Crystal & Case & Theory & Remark & TS energy relative to separated reactants [eV] & Surface reaction barrier starting from the adsorbed state [eV] \\
\hline
amorphous HfO$_2$ with 6.7 × 10¹⁴ F atoms/cm² & reaction [C6H6N]H* + Ru(EtCp)2 → [C6H6N]Ru(EtCp)* + EtCpH (Ru(EtCp)2 = bis(ethylcyclopentadienyl)ruthenium) at a full inhibitor layer of aniline (bound by aniline → aniline*; 3.3 per nm²), less one molecule per cell,, 1.19 nm² supercell & r2SCAN+rVV10 & not checked against measurements; an unconfirmed saddle; one patch of a glass that a learned potential made; other bonds change too; the slab has a lower form & 2.07 & 3.17 \\